First-principles data

Compound & System & Functional & Remark & Result \\
\hline
BH3 on acac-precovered Ir(211) (1.6 acac/nm²) & 1.82 nm² cell, acac: acetylacetonate & r2SCAN+rVV10//rev-vdW-DF2 & the same calculation in rev-vdW-DF2 missed its lab check on clean surfaces; a bond is so stretched that an adsorbate may be little more than its pieces; an adsorbed state may be short-lived; the layer has a lower arrangement that the search missed; the search may have missed a lower arrangement of the layer & adsorption energy, with more negative values meaning stronger binding -2.20 eV \\
TaCl5 adsorbed on bare β-Si3N4(0001) & coverage 0.67 per nm², intact & r2SCAN+rVV10 & not checked against measurements; partly dissociated, with a bond stretched by over 18%; the surface is metastable, as it has a lower form & Ead (negative values indicate attraction to the surface) -4.55 eV \\
Si(OEt)4 adsorbed on hydroxylated rutile SnO2(110), with 4.7 terminal OH and 4.7 bridging OH per nm² & molecular adsorbate, areal density 0.78 nm⁻² & RPBE-D3//r2SCAN+rVV10 & not checked against measurements; depends on the slab's thickness & Ead (negative values indicate attraction to the surface) -0.83 eV \\
atomic I adsorbed on Si-terminated NiSi2(111) precovered with 15.6 Si per nm² & 1.15 nm² cell & r2SCAN+rVV10//rev-vdW-DF2 & the same calculation in rev-vdW-DF2 missed its lab check on clean surfaces & adsorption energy, with more negative values meaning stronger binding -2.48 eV; change in adsorption energy relative to the clean surface (positive = weaker binding) 0.10 eV \\
Si3H8 on Si-terminated tetragonal WSi2(112) with 9.6 CO nm⁻² preadsorbed & surface cell area 1.24 nm² & optB88-vdW//rev-vdW-DF2 & the same calculation in rev-vdW-DF2 missed its lab check on clean surfaces; the surface itself rearranges; the layer rearranges into a lower form than its reference; the layer has a lower arrangement that the search missed; the search may have missed a lower arrangement of the layer; may include a further rebuilding of the surface; the layer is metastable & adsorption energy, with more negative values meaning stronger binding -0.56 eV; change in adsorption energy relative to the clean surface (positive = weaker binding) 0.07 eV \\
H2* on F-precovered Rh(111), 11.9 F nm⁻² & surface cell area 1.01 nm² & rev-vdW-DF2 & this method missed its lab check on clean surfaces & adsorption energy, with more negative values meaning stronger binding -0.32 eV \\
WCl5/GaN(0001) with OH and H2O on the top-layer Ga atoms in a 3:1 ratio & molecular adsorbate, areal density 0.95 nm⁻² & ωB97M-V//r2SCAN+rVV10 & not checked against measurements; the slab has an unscreened polarization field; the surface is metastable, as it has a lower form; at best metastable, as a reacted form is lower in r2SCAN+rVV10; a bond of the surface opens & Ead (negative values indicate attraction to the surface) -2.02 eV \\
atomic I adsorbed on Si-terminated NbSi2(10-12) precovered with 9.8 Si per nm² & 1.53 nm² cell & optB88-vdW//rev-vdW-DF2 & the same calculation in rev-vdW-DF2 missed its lab check on clean surfaces & adsorption energy, with more negative values meaning stronger binding -2.62 eV; change in adsorption energy relative to the clean surface (positive = weaker binding) 0.15 eV \\
atomic I adsorbed on Ni/Si-terminated NiSi(111) precovered with 1.9 Me-amd per nm² & 1.54 nm² cell, Me-amd: N,N'-dimethylacetamidinate & r2SCAN+rVV10//rev-vdW-DF2 & the same calculation in rev-vdW-DF2 missed its lab check on clean surfaces; the layer rearranges into a higher form than its reference, and a lower one may exist; the search may have missed a lower arrangement of the layer & adsorption energy, with more negative values meaning stronger binding -2.91 eV \\
SiMe3(NHSiMe3) adsorbed on hydroxylated wurtzite ZnO(0001), with 5.6 bridging OH per nm² & molecular adsorbate, areal density 0.92 nm⁻² & ωB97M-V//r2SCAN+rVV10 & not checked against measurements; the slab has an unscreened polarization field; a bond of the surface opens & Ead (negative values indicate attraction to the surface) -1.00 eV \\
hydroxylated monoclinic HfO2(-111) with 2.3 terminal OH, 2.3 bridging OH and 2.3 H2O per nm², with AsH3 adsorbed & molecular adsorbate, areal density 0.76 nm⁻² & r2SCAN+rVV10 & not checked against measurements & Ead (negative values indicate attraction to the surface) -0.55 eV \\
Al(C2H5)3 adsorbed on Al/Sc-terminated Al3Sc(111) precovered with 2.5 (MeCp) per nm² & 2.03 nm² cell & rev-vdW-DF2 & this method missed its lab check on clean surfaces; the surface itself rearranges; may include a further rebuilding of the surface & adsorption energy, with more negative values meaning stronger binding -0.87 eV \\
SiH3CH3 adsorbed on Si-terminated CoSi2(111) precovered with 1.3 iPr-amd per nm² & 1.49 nm² cell, iPr-amd: N,N'-diisopropylacetamidinate & optB88-vdW//rev-vdW-DF2 & the same calculation in rev-vdW-DF2 missed its lab check on clean surfaces & adsorption energy, with more negative values meaning stronger binding -0.38 eV \\
SiHCl3 on fluorinated rutile TiO2(110) (5.2 terminal F and 5.2 bridging F per nm²) & molecular adsorbate, areal density 0.87 nm⁻² & rev-vdW-DF2//r2SCAN+rVV10 & not checked against measurements; depends on the slab's thickness; the surface is metastable, as it has a lower form; at best metastable, as a reacted form is lower in r2SCAN+rVV10 & Ead (negative values indicate attraction to the surface) -0.29 eV \\
HF adsorbed on Ru/Si-terminated CsCl-type RuSi(110) precovered with 15.4 F per nm² & surface cell area 0.97 nm² & rev-vdW-DF2 & this method missed its lab check on clean surfaces; the surface itself rearranges; the layer rearranges into a lower form than its reference; an adsorbed state may be short-lived; the layer has a lower arrangement that the search missed; the search may have missed a lower arrangement of the layer; may include a further rebuilding of the surface; the layer is metastable & adsorption energy, with more negative values meaning stronger binding -0.17 eV; change in adsorption energy relative to the clean surface (positive = weaker binding) 0.01 eV \\
GaMe3 adsorbed on fluorinated hexagonal La2O3(0001), with 15.0 F per nm² & molecular adsorbate, areal density 0.83 nm⁻² & ωB97M-V//r2SCAN+rVV10 & not checked against measurements; one of several forms of this termination; the surface is metastable, as it has a lower form & Ead (negative values indicate attraction to the surface) -1.01 eV \\
ZrI3 adsorbed on Al-terminated D023-ZrAl3(110) & - & r2SCAN+rVV10//rev-vdW-DF2 & the same calculation in rev-vdW-DF2 missed its lab check & adsorption energy, with more negative values meaning stronger binding -3.41 eV; E_f [reference phases: Zr(s), HI(g), H2(g)] -6.19 eV \\
WCl5 on clean In0.5Ga0.5As(110) & molecular adsorbate, areal density 0.69 nm⁻² & rev-vdW-DF2//r2SCAN+rVV10 & the same calculation in r2SCAN+rVV10 missed its lab check; the gap nearly closes, so it's sensitive to the cell and method; the alloy is an ordered stand-in & Ead (negative values indicate attraction to the surface) -1.64 eV \\
AlH2F adsorbed on the Al/Ru termination of RuAl(110) & - & optB88-vdW//rev-vdW-DF2 & the same calculation in rev-vdW-DF2 missed its lab check & adsorption energy, with more negative values meaning stronger binding -3.59 eV; E_f [reference phases: Al(s), HF(g), H2(g)] -4.27 eV \\
Al(acac)(CH3)2* on Pt(111) & acac: acetylacetonate & optB88-vdW//rev-vdW-DF2 & the same calculation in rev-vdW-DF2 missed its lab check; a bond is so stretched that an adsorbate may be little more than its pieces; some starts fell apart, so it may be short-lived & adsorption energy, with more negative values meaning stronger binding -1.72 eV; ΔE_form (ref. Al(s), CH4(g), H2O(g), H2(g)) 2.59 eV \\
Mo((CH3)3CN)2(N(CH3)2)2 adsorbed on Mo(321) precovered with 7.8 O per nm² & surface cell area 1.67 nm² & RPBE//rev-vdW-DF2 & the same calculation in rev-vdW-DF2 missed its lab check on clean surfaces; the layer rearranges into a higher form than its reference, and a lower one may exist; it may split as it lands & adsorption energy, with more negative values meaning stronger binding 1.54 eV \\
EtSH adsorbed on AlN(0001), with three F for every four top Al atoms & coverage 1.00 per nm², intact & RPBE-D3//r2SCAN+rVV10 & not checked against measurements; the slab has an unscreened polarization field; a bond of the surface opens & Ead (negative values indicate attraction to the surface) -1.91 eV \\
HBr/α-quartz SiO2(10-10) with 7.6 vicinal Si–OH groups per nm² & molecular adsorbate, areal density 0.76 nm⁻² & HSE06-D3//r2SCAN+rVV10 & the same calculation in r2SCAN+rVV10 missed its lab check & Ead (negative values indicate attraction to the surface) -0.39 eV \\
CH2CHNCH2 adsorbed on the Al-terminated NiAl(100) surface & - & r2SCAN+rVV10//rev-vdW-DF2 & the same calculation in rev-vdW-DF2 missed its lab check & adsorption energy, with more negative values meaning stronger binding -3.67 eV; formation energy E_f with respect to gaseous CH4, NH3 and H2 1.96 eV \\
adsorbed AlCl on CoAl(110) (mixed Al/Co termination, P precoverage 5.5 nm⁻²) & surface cell area 0.91 nm² & r2SCAN+rVV10//rev-vdW-DF2 & the same calculation in rev-vdW-DF2 missed its lab check on clean surfaces; the energy of spin polarization is rev-vdW-DF2's; the slab's lower magnetic state isn't used & adsorption energy, with more negative values meaning stronger binding -3.37 eV; change in adsorption energy relative to the clean surface (positive = weaker binding) 0.16 eV \\
W(NtBu)2(NMe2)2 adsorbed on W(110), with half a layer of O in threefold hollows (2×1) & coverage 0.59 per nm², intact & r2SCAN+rVV10 & not checked against measurements & Ead (negative values indicate attraction to the surface) -2.18 eV \\
MgCp2 adsorbed on hydroxylated β-Ga2O3(010), with 5.8 terminal OH and 5.8 bridging OH per nm² & coverage 0.73 per nm², intact & ωB97M-V//r2SCAN+rVV10 & not checked against measurements; partly dissociated, with a bond stretched by over 18% & Ead (negative values indicate attraction to the surface) -1.71 eV \\
BCl3 on As-dimer-terminated GaAs(100)-(2×2) with an H coverage of one per dimer & molecular adsorbate, areal density 0.78 nm⁻² & HSE06-D3//r2SCAN+rVV10 & not checked against measurements & Ead (negative values indicate attraction to the surface) -0.97 eV \\
SiH2I2 adsorbed on hydroxylated bixbyite In2O3(111), with 3.4 bridging OH per nm² & coverage 0.56 per nm², intact & HSE06-D3//r2SCAN+rVV10 & not checked against measurements; at best metastable, as a reacted form is lower in r2SCAN+rVV10 & Ead (negative values indicate attraction to the surface) -1.70 eV \\
HF/F-covered γ-TiAl(110) (Al-terminated, 21.2 F/nm²) & surface cell area 1.37 nm² & r2SCAN+rVV10//rev-vdW-DF2 & the same calculation in rev-vdW-DF2 missed its lab check on clean surfaces; the surface itself rearranges; an adsorbed state may be short-lived; the layer has a lower arrangement that the search missed; may include a further rebuilding of the surface; the layer is metastable; the slab's lower magnetic state isn't used & adsorption energy, with more negative values meaning stronger binding -0.54 eV \\
B2H6 adsorbate on the clean (100) surface of copper & molecular adsorbate, areal density 0.99 nm⁻² & vdW-DF2 & the same calculation in r2SCAN+rVV10 missed its lab check & Ead (negative values indicate attraction to the surface) -0.21 eV \\
Si2Cl6 adsorbed on Si-terminated TaSi2(10-12) precovered with 6.5 CH3 per nm² & 1.53 nm² cell & r2SCAN+rVV10//rev-vdW-DF2 & the same calculation in rev-vdW-DF2 missed its lab check on clean surfaces; the surface itself rearranges & adsorption energy, with more negative values meaning stronger binding -0.56 eV; change in adsorption energy relative to the clean surface (positive = weaker binding) -0.02 eV \\